Formula; Space group; expt.; Theory; Result
Y2SiTe4; R-3m, rhombohedral; -; r2SCAN+D4; "density ρ 5.25 g/cm³; energy above the lowest-energy combination of other phases 217 meV atom⁻¹"
LiBa2ScSi2; P-4m2, tetragonal; -; r²SCAN; "density ρ 3.75 g/cm³; energy above the lowest-energy combination of other phases -7 meV atom⁻¹; cohesive energy 3.70 eV per atom"
Ra2B2O5; P21/c, monoclinic; -; r²SCAN; "density ρ 6.01 g/cm³; energy above the lowest-energy combination of other phases -9 meV atom⁻¹; cohesive energy 6.17 eV per atom"
Ba6Ga2TeO12; C2/m, monoclinic; -; r2SCAN+rVV10; "density ρ 6.53 g/cm³; energy above the lowest-energy combination of other phases 20 meV atom⁻¹; cohesive energy 5.28 eV per atom"
Li3GaGeSe5; Pna21; -; r²SCAN; "density ρ 3.91 g/cm³; energy above the lowest-energy combination of other phases 0 meV atom⁻¹; cohesive energy 3.37 eV per atom"
Ba2Pd9Hg; P-6m2, hexagonal; -; BEEF-vdW; "density ρ 9.38 g/cm³; total DOS at the Fermi energy 1.03 per eV per atom"
CsGaO2; I-42d, tetragonal; -; r2SCAN+rVV10; "density ρ 5.57 g/cm³; energy above the lowest-energy combination of other phases -119 meV atom⁻¹; cohesive energy 4.43 eV per atom"
HfTi2In2C2; R-3m, rhombohedral; -; r²SCAN; "density ρ 7.98 g/cm³; energy above the lowest-energy combination of other phases 39 meV atom⁻¹; cohesive energy 5.84 eV per atom; total DOS at the Fermi energy 0.41 per eV per atom"
Ni9Al4Si12; F-43m, cubic; -; r²SCAN; "density ρ 5.01 g/cm³; energy above the lowest-energy combination of other phases 40 meV atom⁻¹; cohesive energy 4.94 eV per atom; total DOS at the Fermi energy 0.20 per eV per atom"
PbHf2O6; P321, trigonal; -; r²SCAN; "density ρ 9.50 g/cm³; cohesive energy 6.38 eV per atom"
Ba25PbF54; Imm2, orthorhombic; -; r²SCAN; "density ρ 4.86 g/cm³; energy above the lowest-energy combination of other phases 31 meV atom⁻¹; cohesive energy 5.30 eV per atom"
c-hafnium(IV) oxide; -; "density 10.3 g/cm³ (fluorite, high-temperature phase); HfO2 (phase not stated): cohesive energy 7.98 eV per atom (atomization enthalpy at 298 K, from measured heats, thermochemical cycle)"; r²SCAN; "density ρ 10.80 g/cm³; energy above the lowest-energy combination of other phases 81 meV atom⁻¹; cohesive energy 7.74 eV per atom"
CsZnAsO4; P21/c; -; r²SCAN; "density ρ 4.46 g/cm³; energy above the lowest-energy combination of other phases -64 meV atom⁻¹; cohesive energy 4.05 eV per atom"
LiAl7V5S16; P1; -; r2SCAN+rVV10; "density ρ 3.05 g/cm³; energy above the lowest-energy combination of other phases 49 meV atom⁻¹; cohesive energy 4.78 eV per atom"
CoRh3; P63/mmc, hexagonal; -; r²SCAN; "density ρ 11.54 g/cm³; energy above the lowest-energy combination of other phases 16 meV atom⁻¹; cohesive energy 5.26 eV per atom; total DOS at the Fermi energy 0.78 per eV per atom"
VO (vanadium(II) oxide); Cmcm, orthorhombic; VO (Fm-3m): density 5.758 g/cm³; r2SCAN+U; "density ρ 5.55 g/cm³; energy above the lowest-energy combination of other phases 14 meV atom⁻¹"
rock-salt titanium(III) nitride; Fm-3m, cubic; density 5.4 g/cm³ (cubic (fcc)); LDA; "density ρ 5.66 g/cm³; energy above the lowest-energy combination of other phases -85 meV atom⁻¹; total DOS at the Fermi energy 0.39 per eV per atom"
pyrochlore Y2V2O7; -; -; r²SCAN; "density ρ 5.21 g/cm³; energy above the lowest-energy combination of other phases 49 meV atom⁻¹; cohesive energy 6.65 eV per atom; total DOS at the Fermi energy 0.09 per eV per atom"
DyCu4Ag; F-43m, cubic; -; r²SCAN; "density ρ 9.87 g/cm³; energy above the lowest-energy combination of other phases -43 meV atom⁻¹; total DOS at the Fermi energy 0.55 per eV per atom"
SrLaAlGeO6; P4mm, tetragonal; -; GGA-PBEsol; "density ρ 6.40 g/cm³; energy above the lowest-energy combination of other phases 21 meV atom⁻¹"
K2MnPt9Si5; C2, monoclinic; -; r²SCAN; "density ρ 10.59 g/cm³; energy above the lowest-energy combination of other phases 55 meV atom⁻¹; cohesive energy 5.34 eV per atom; total DOS at the Fermi energy 0.24 per eV per atom"
Hf2GaC; P63/mmc, hexagonal; -; r²SCAN; "density ρ 11.24 g/cm³; energy above the lowest-energy combination of other phases 20 meV atom⁻¹; cohesive energy 6.64 eV per atom; total DOS at the Fermi energy 0.25 per eV per atom"
K2AgTaTe2Se2; Fdd2, orthorhombic; -; r2SCAN+rVV10; "density ρ 4.79 g/cm³; energy above the lowest-energy combination of other phases 45 meV atom⁻¹; cohesive energy 3.83 eV per atom"
ScZr3C4; R-3m; -; r²SCAN; "density ρ 5.84 g/cm³; energy above the lowest-energy combination of other phases 62 meV atom⁻¹; cohesive energy 7.28 eV per atom; total DOS at the Fermi energy 0.29 per eV per atom"